Computed values

According to HSE, Ca4RhPd3 intermetallic (P4/mmm) has an electronic density of states near the Fermi level (within about 0.4 eV) of 0.313 states/eV per atom.
At the GGA-PBEsol level, a Zn atom occupying a Sn lattice site in ScPt2Sn intermetallic (P6_3/mmc) (1/8 substitution) shows an electronic density of states near the Fermi level (within about 0.4 eV) of 0.463 states/eV per atom.
According to HSE, a neutral C vacancy (site 1 of 6) in Al4Hf2ZrC6 (R3m) (52-atom cell) has an electronic density of states near the Fermi level (within about 0.4 eV) of 0.122 states/eV per atom.
According to HSE, a Ni atom occupying a Pt lattice site (site 3 of 3) in platinum phosphide (Pt5P2) (C2/c) (doped with 3.33% nickel) has an electronic density of states near the Fermi level (within about 0.4 eV) of 0.296 states/eV per atom.
At the HISS level, AsP (P2_1/m) shows an electronic density of states near the Fermi level (within about 0.4 eV) of 0.080 states/eV per atom.
According to optB88-vdW, YPd2Al3 intermetallic (P6/mmm) has an electronic density of states near the Fermi level (within about 0.4 eV) of 0.422 states/eV per atom.
According to HSEsol, a neutral Al vacancy (site 1 of 2) in Nb12Al3Sn (Pmmm) (32-atom cell) has an electronic density of states near the Fermi level (within about 0.4 eV) of 0.914 states/eV per atom.
According to rVV10, a Cl atom occupying a S lattice site in 2H-NbS2 (P6_3/mmc) (1/16 substitution) (remark: doubtful: the cells may differ in a second way, such as a distortion that only some of them made, so their differences needn't come from the stated change) has an electronic density of states near the Fermi level (within about 0.4 eV) of 0.637 states/eV per atom.
At the GGA-PBEsol level, an Al atom occupying a Si lattice site in Pd2CaGeSi (I4mm) (1/5 substitution) shows an electronic density of states near the Fermi level (within about 0.4 eV) of 0.515 states/eV per atom.
According to r²SCAN, Mn2Fe2Ni (Cm) has an electronic density of states near the Fermi level (within about 0.4 eV) of 1.391 states/eV per atom.
According to r²SCAN, a Hg atom occupying an In lattice site (6-fold site) in Sr2In intermetallic (P31m) (1/9 substitution) has an electronic density of states near the Fermi level (within about 0.4 eV) of 0.871 states/eV per atom.
According to DFT-LDA, a Se atom occupying a P lattice site in La4GePTe2 (P2/m) (1/4 substitution) has an electronic density of states near the Fermi level (within about 0.4 eV) of 0.342 states/eV per atom.
According to MS1, ordered W1.5Mo1.5Al (Pmm2) has an electronic density of states near the Fermi level (within about 0.4 eV) of 0.407 states/eV per atom.
According to GGA-PBEsol, a neutral In vacancy (site 2 of 3) in Ca2AgIn8 (P4/mmm) (33-atom cell) has an electronic density of states near the Fermi level (within about 0.4 eV) of 0.432 states/eV per atom.
According to r²SCAN, an Au atom occupying a Ni lattice site (next to 2 Ni and 10 Pt) in Pt13Ni3 intermetallic (Amm2) (1/6 substitution) has an electronic density of states near the Fermi level (within about 0.4 eV) of 1.135 states/eV per atom, a spin polarization near the Fermi level of -25.03 %, a total spin magnetic moment of the cell of 11.92 μ_B and a maximum site-projected spin moment of 1.104 μ_B.
According to r²SCAN, cesium fluoride (CsF2) (I4/mmm) has an electronic density of states near the Fermi level (within about 0.4 eV) of 0.578 states/eV per atom, a Hill shear modulus of 13.73 GPa, a VRH Young's modulus of 34.13 GPa, a c11 of 33.25 GPa, a c12 of 18.94 GPa and a c13 of 1.97 GPa.
At the r²SCAN+D3(BJ)-ATM level, Pd8InSn2 intermetallic (Immm) shows an electronic density of states near the Fermi level (within about 0.4 eV) of 0.313 states/eV per atom.
At the r²SCAN level, Fe4Co3PtNi2 intermetallic (Amm2) shows an electronic density of states near the Fermi level (within about 0.4 eV) of 0.761 states/eV per atom, a spin polarization near the Fermi level of -64.43 % and a maximum site-projected spin moment of 2.985 μ_B.
At the GGA-PBEsol level, hafnium tantalum aluminum carbide (Hf3Ta2AlC2) (Cm) shows an electronic density of states near the Fermi level (within about 0.4 eV) of 0.570 states/eV per atom.
According to WC, a Ge atom occupying a Si lattice site in palladium silicide (Pd4Si) (Fdd2) (doped with 25% germanium) has an electronic density of states near the Fermi level (within about 0.4 eV) of 0.486 states/eV per atom.
At the HSE level, a neutral Se vacancy (site 2 of 2) in Y4AsSe3 (Cmmm) (32-atom cell) shows an electronic density of states near the Fermi level (within about 0.4 eV) of 0.384 states/eV per atom.
According to optB86b-vdW, neutral Nb on the vanadium site in tantalum niobium vanadium nitride (TaNb2VN4) (P-6m2) (supercell size: 32 atoms) has an electronic density of states near the Fermi level (within about 0.4 eV) of 0.167 states/eV per atom.
At the optPBE-vdW level, a Tl atom occupying an Al lattice site in LaGa6Al intermetallic (P4/mmm) (1/4 substitution) shows an electronic density of states near the Fermi level (within about 0.4 eV) of 0.359 states/eV per atom.
At the HSE level, MgNi6P4 (P-6m2) shows an electronic density of states near the Fermi level (within about 0.4 eV) of 0.319 states/eV per atom.
At the r²SCAN level, rubidium palladium platinum oxide (Rb2PdPtO4) (Pm) shows an electronic density of states near the Fermi level (within about 0.4 eV) of 0.696 states/eV per atom.
At the r²SCAN+SOC level, a Zn atom occupying an Al lattice site in CaAu2Al intermetallic (Pnma) (1/8 substitution) shows an electronic density of states near the Fermi level (within about 0.4 eV) of 0.327 states/eV per atom.
According to HISS, cobalt germanide (Co5Ge3) (P6_3/mcm) (remark: doubtful: the run may have ended in a false, metastable or unconverged electronic or spin state) has an electronic density of states near the Fermi level (within about 0.4 eV) of 0.136 states/eV per atom, a spin polarization near the Fermi level of 38.11 % and a maximum site-projected spin moment of 1.877 μ_B.
According to DFT-LDA, neutral interstitial Mg in MgYZn4 intermetallic (P6/mmm) (supercell size: 36 atoms) has an electronic density of states near the Fermi level (within about 0.4 eV) of 0.471 states/eV per atom.
According to SCAN+rVV10, Co7Al intermetallic (Fm-3m) has an electronic density of states near the Fermi level (within about 0.4 eV) of 0.658 states/eV per atom, a spin polarization near the Fermi level of -40.32 % and a maximum site-projected spin moment of 1.632 μ_B.
According to HSE, an In atom occupying a Sb lattice site in calcium antimonide (Ca5Sb3) (P6_3/mcm) (1/12 substitution) has an electronic density of states near the Fermi level (within about 0.4 eV) of 0.203 states/eV per atom.
At the HSE level, a (001)-oriented surface of Ca4Ir intermetallic (I4_1/amd) (slab thickness = 8.1 Å) shows an electronic density of states near the Fermi level (within about 0.4 eV) of 0.551 states/eV per atom.
At the r²SCAN+rVV10 level, the neutral Ni vacancy (site 2 of 3) in yttrium manganese nickel phosphide (Y2MnNi4P3) (P-4m2) (supercell size: 40 atoms) shows an electronic density of states near the Fermi level (within about 0.4 eV) of 0.512 states/eV per atom, a spin polarization near the Fermi level of 1.88 %, a total spin magnetic moment of the cell of 16.21 μ_B and a maximum site-projected spin moment of 3.665 μ_B.